{"formula": "gaseous AlMe(OMe)2", "case": "name: dimethoxo(methyl)aluminium", "xc": "binary-encounter-Bethe (BEB) theory on Hartree-Fock orbitals with an ωB97M-V threshold", "remark": "not checked against measurements", "total electron-impact ionization cross section Q_ion(100 eV) [Å²]": 14.1, "total electron-impact ionization cross section Q_ion(200 eV) [Å²]": 11.4, "total electron-impact ionization cross section Q_ion(500 eV) [Å²]": 6.80, "total electron-impact ionization cross section Q_ion(1000 eV) [Å²]": 4.14}
{"formula": "gaseous PtCl2(CO)", "case": "name: carbonyldichloroplatinum", "xc": "binary-encounter-Bethe (BEB) theory on Hartree-Fock orbitals with an ωB97M-V threshold", "remark": "not checked against measurements; Hartree-Fock's electronic state may differ from DFT's", "total electron-impact ionization cross section Q_ion(100 eV) [Å²]": 13.2, "total electron-impact ionization cross section Q_ion(200 eV) [Å²]": 10.7, "total electron-impact ionization cross section Q_ion(500 eV) [Å²]": 6.45, "total electron-impact ionization cross section Q_ion(1000 eV) [Å²]": 3.95}
{"formula": "gaseous SnF4(SMe2)", "case": "name: (dimethyl sulfide)tetrafluorotin", "xc": "binary-encounter-Bethe (BEB) theory on Hartree-Fock orbitals with an ωB97M-V threshold", "remark": "not checked against measurements", "total electron-impact ionization cross section Q_ion(100 eV) [Å²]": 14.2, "total electron-impact ionization cross section Q_ion(200 eV) [Å²]": 12.3, "total electron-impact ionization cross section Q_ion(500 eV) [Å²]": 7.72, "total electron-impact ionization cross section Q_ion(1000 eV) [Å²]": 4.81}
{"formula": "gaseous InCl3(PH3)", "case": "name: trichloro(phosphine)indium", "xc": "binary-encounter-Bethe (BEB) theory on Hartree-Fock orbitals with an ωB97M-V threshold", "remark": "not checked against measurements", "total electron-impact ionization cross section Q_ion(100 eV) [Å²]": 16.4, "total electron-impact ionization cross section Q_ion(200 eV) [Å²]": 12.9, "total electron-impact ionization cross section Q_ion(500 eV) [Å²]": 7.56, "total electron-impact ionization cross section Q_ion(1000 eV) [Å²]": 4.60}
{"formula": "gaseous GeClBr", "case": "name: bromochlorogermylene", "xc": "binary-encounter-Bethe (BEB) theory on Hartree-Fock orbitals with an ωB97M-V threshold", "remark": "not checked against measurements", "total electron-impact ionization cross section Q_ion(100 eV) [Å²]": 9.77, "total electron-impact ionization cross section Q_ion(200 eV) [Å²]": 7.28, "total electron-impact ionization cross section Q_ion(500 eV) [Å²]": 4.06, "total electron-impact ionization cross section Q_ion(1000 eV) [Å²]": 2.41}
{"formula": "gaseous HI", "case": "name: hydrogen iodide", "xc": "binary-encounter-Bethe (BEB) theory on Hartree-Fock orbitals with an ωB97M-V threshold", "remark": "not checked against measurements", "total electron-impact ionization cross section Q_ion(100 eV) [Å²]": 5.28, "total electron-impact ionization cross section Q_ion(200 eV) [Å²]": 3.79, "total electron-impact ionization cross section Q_ion(500 eV) [Å²]": 2.06, "total electron-impact ionization cross section Q_ion(1000 eV) [Å²]": 1.21}
{"formula": "gaseous NFBr2", "case": "name: dibromofluoroamine", "xc": "binary-encounter-Bethe (BEB) theory on Hartree-Fock orbitals with an ωB97M-V threshold", "remark": "not checked against measurements", "total electron-impact ionization cross section Q_ion(100 eV) [Å²]": 9.56, "total electron-impact ionization cross section Q_ion(200 eV) [Å²]": 7.66, "total electron-impact ionization cross section Q_ion(500 eV) [Å²]": 4.55, "total electron-impact ionization cross section Q_ion(1000 eV) [Å²]": 2.77}
{"formula": "gaseous BOI", "case": "name: iodooxoboron", "xc": "binary-encounter-Bethe (BEB) theory on Hartree-Fock orbitals with an ωB97M-V threshold", "remark": "not checked against measurements", "total electron-impact ionization cross section Q_ion(100 eV) [Å²]": 7.03, "total electron-impact ionization cross section Q_ion(200 eV) [Å²]": 5.48, "total electron-impact ionization cross section Q_ion(500 eV) [Å²]": 3.18, "total electron-impact ionization cross section Q_ion(1000 eV) [Å²]": 1.92}
{"formula": "gaseous RuHF2", "case": "name: difluorohydridoruthenium", "xc": "binary-encounter-Bethe (BEB) theory on Hartree-Fock orbitals with an ωB97M-V threshold", "remark": "not checked against measurements; Hartree-Fock's electronic state may differ from DFT's", "total electron-impact ionization cross section Q_ion(100 eV) [Å²]": 6.53, "total electron-impact ionization cross section Q_ion(200 eV) [Å²]": 5.88, "total electron-impact ionization cross section Q_ion(500 eV) [Å²]": 3.83, "total electron-impact ionization cross section Q_ion(1000 eV) [Å²]": 2.43}
{"formula": "gaseous SiBr4", "case": "name: silicon tetrabromide", "xc": "binary-encounter-Bethe (BEB) theory on Hartree-Fock orbitals with an ωB97M-V threshold", "remark": "not checked against measurements", "total electron-impact ionization cross section Q_ion(100 eV) [Å²]": 16.6, "total electron-impact ionization cross section Q_ion(200 eV) [Å²]": 12.4, "total electron-impact ionization cross section Q_ion(500 eV) [Å²]": 6.95, "total electron-impact ionization cross section Q_ion(1000 eV) [Å²]": 4.13}
{"formula": "gaseous NbO(OMe)3", "case": "name: trimethoxooxoniobium", "xc": "binary-encounter-Bethe (BEB) theory on Hartree-Fock orbitals with an ωB97M-V threshold", "remark": "not checked against measurements; Hartree-Fock's electronic state may differ from DFT's", "total electron-impact ionization cross section Q_ion(100 eV) [Å²]": 17.4, "total electron-impact ionization cross section Q_ion(200 eV) [Å²]": 14.6, "total electron-impact ionization cross section Q_ion(500 eV) [Å²]": 9.01, "total electron-impact ionization cross section Q_ion(1000 eV) [Å²]": 5.56}
{"formula": "gaseous NbCl5", "case": "name: niobium pentachloride", "xc": "binary-encounter-Bethe (BEB) theory on Hartree-Fock orbitals with an ωB97M-V threshold", "remark": "not checked against measurements; Hartree-Fock's electronic state may differ from DFT's", "total electron-impact ionization cross section Q_ion(100 eV) [Å²]": 17.7, "total electron-impact ionization cross section Q_ion(200 eV) [Å²]": 13.9, "total electron-impact ionization cross section Q_ion(500 eV) [Å²]": 8.07, "total electron-impact ionization cross section Q_ion(1000 eV) [Å²]": 4.86}
{"formula": "gaseous MoO2Cl(NH2)", "case": "name: amidochlorodioxomolybdenum", "xc": "binary-encounter-Bethe (BEB) theory on Hartree-Fock orbitals with an ωB97M-V threshold", "remark": "not checked against measurements; Hartree-Fock's electronic state may differ from DFT's", "total electron-impact ionization cross section Q_ion(100 eV) [Å²]": 11.2, "total electron-impact ionization cross section Q_ion(200 eV) [Å²]": 9.41, "total electron-impact ionization cross section Q_ion(500 eV) [Å²]": 5.78, "total electron-impact ionization cross section Q_ion(1000 eV) [Å²]": 3.57}
{"formula": "gaseous CrOCl4", "case": "name: tetrachlorooxochromium", "xc": "binary-encounter-Bethe (BEB) theory on Hartree-Fock orbitals with an ωB97M-V threshold", "remark": "not checked against measurements; its ionization threshold is unsure; Hartree-Fock's electronic state may differ from DFT's; spin-contaminated", "total electron-impact ionization cross section Q_ion(100 eV) [Å²]": 15.0, "total electron-impact ionization cross section Q_ion(200 eV) [Å²]": 12.3, "total electron-impact ionization cross section Q_ion(500 eV) [Å²]": 7.39, "total electron-impact ionization cross section Q_ion(1000 eV) [Å²]": 4.53}
{"formula": "gaseous ScCl3(NCMe)", "case": "name: (acetonitrile)trichloroscandium", "xc": "binary-encounter-Bethe (BEB) theory on Hartree-Fock orbitals with an ωB97M-V threshold", "remark": "not checked against measurements; Hartree-Fock's electronic state may differ from DFT's", "total electron-impact ionization cross section Q_ion(100 eV) [Å²]": 17.7, "total electron-impact ionization cross section Q_ion(200 eV) [Å²]": 13.9, "total electron-impact ionization cross section Q_ion(500 eV) [Å²]": 8.13, "total electron-impact ionization cross section Q_ion(1000 eV) [Å²]": 4.92}
{"formula": "gaseous YFCl2", "case": "name: dichlorofluoroyttrium", "xc": "binary-encounter-Bethe (BEB) theory on Hartree-Fock orbitals with an ωB97M-V threshold", "remark": "not checked against measurements; Hartree-Fock's electronic state may differ from DFT's", "total electron-impact ionization cross section Q_ion(100 eV) [Å²]": 10.5, "total electron-impact ionization cross section Q_ion(200 eV) [Å²]": 8.47, "total electron-impact ionization cross section Q_ion(500 eV) [Å²]": 5.04, "total electron-impact ionization cross section Q_ion(1000 eV) [Å²]": 3.08}
{"formula": "gaseous IrCl2", "case": "name: iridium dichloride", "xc": "binary-encounter-Bethe (BEB) theory on Hartree-Fock orbitals with an ωB97M-V threshold", "remark": "not checked against measurements; Hartree-Fock's electronic state may differ from DFT's", "total electron-impact ionization cross section Q_ion(100 eV) [Å²]": 10.4, "total electron-impact ionization cross section Q_ion(200 eV) [Å²]": 8.32, "total electron-impact ionization cross section Q_ion(500 eV) [Å²]": 4.91, "total electron-impact ionization cross section Q_ion(1000 eV) [Å²]": 2.99}
{"formula": "gaseous IrHF3", "case": "name: trifluorohydridoiridium", "xc": "binary-encounter-Bethe (BEB) theory on Hartree-Fock orbitals with an ωB97M-V threshold", "remark": "not checked against measurements; its ionization threshold is unsure; Hartree-Fock's electronic state may differ from DFT's", "total electron-impact ionization cross section Q_ion(100 eV) [Å²]": 7.57, "total electron-impact ionization cross section Q_ion(200 eV) [Å²]": 6.93, "total electron-impact ionization cross section Q_ion(500 eV) [Å²]": 4.57, "total electron-impact ionization cross section Q_ion(1000 eV) [Å²]": 2.91}
{"formula": "gaseous Cu(OH)2", "case": "name: dihydroxocopper", "xc": "binary-encounter-Bethe (BEB) theory on Hartree-Fock orbitals with an ωB97M-V threshold", "remark": "not checked against measurements; its ionization threshold is unsure; Hartree-Fock's electronic state may differ from DFT's", "total electron-impact ionization cross section Q_ion(100 eV) [Å²]": 6.47, "total electron-impact ionization cross section Q_ion(200 eV) [Å²]": 5.84, "total electron-impact ionization cross section Q_ion(500 eV) [Å²]": 3.92, "total electron-impact ionization cross section Q_ion(1000 eV) [Å²]": 2.54}
{"formula": "gaseous CoO(OH)", "case": "name: hydroxooxocobalt", "xc": "binary-encounter-Bethe (BEB) theory on Hartree-Fock orbitals with an ωB97M-V threshold", "remark": "not checked against measurements; its ionization threshold is unsure; Hartree-Fock's electronic state may differ from DFT's", "total electron-impact ionization cross section Q_ion(100 eV) [Å²]": 5.92, "total electron-impact ionization cross section Q_ion(200 eV) [Å²]": 5.41, "total electron-impact ionization cross section Q_ion(500 eV) [Å²]": 3.64, "total electron-impact ionization cross section Q_ion(1000 eV) [Å²]": 2.35}
{"formula": "gaseous [AlH3]2", "case": "name: aluminium trihydride dimer", "xc": "binary-encounter-Bethe (BEB) theory on Hartree-Fock orbitals with an ωB97M-V threshold", "remark": "not checked against measurements", "total electron-impact ionization cross section Q_ion(100 eV) [Å²]": 7.60, "total electron-impact ionization cross section Q_ion(200 eV) [Å²]": 5.50, "total electron-impact ionization cross section Q_ion(500 eV) [Å²]": 3.00, "total electron-impact ionization cross section Q_ion(1000 eV) [Å²]": 1.76}
{"formula": "gaseous SbO(OH)", "case": "name: hydroxooxoantimony", "xc": "binary-encounter-Bethe (BEB) theory on Hartree-Fock orbitals with an ωB97M-V threshold", "remark": "not checked against measurements", "total electron-impact ionization cross section Q_ion(100 eV) [Å²]": 7.02, "total electron-impact ionization cross section Q_ion(200 eV) [Å²]": 5.75, "total electron-impact ionization cross section Q_ion(500 eV) [Å²]": 3.46, "total electron-impact ionization cross section Q_ion(1000 eV) [Å²]": 2.12}
{"formula": "gaseous SnCl3(OSiH3)", "case": "name: trichloro(siloxo)tin", "xc": "binary-encounter-Bethe (BEB) theory on Hartree-Fock orbitals with an ωB97M-V threshold", "remark": "not checked against measurements", "total electron-impact ionization cross section Q_ion(100 eV) [Å²]": 16.1, "total electron-impact ionization cross section Q_ion(200 eV) [Å²]": 12.6, "total electron-impact ionization cross section Q_ion(500 eV) [Å²]": 7.27, "total electron-impact ionization cross section Q_ion(1000 eV) [Å²]": 4.38}
{"formula": "gaseous NHCl", "case": "name: chlorohydridonitrogen", "xc": "binary-encounter-Bethe (BEB) theory on Hartree-Fock orbitals with an ωB97M-V threshold", "remark": "not checked against measurements", "total electron-impact ionization cross section Q_ion(100 eV) [Å²]": 4.98, "total electron-impact ionization cross section Q_ion(200 eV) [Å²]": 3.99, "total electron-impact ionization cross section Q_ion(500 eV) [Å²]": 2.36, "total electron-impact ionization cross section Q_ion(1000 eV) [Å²]": 1.43}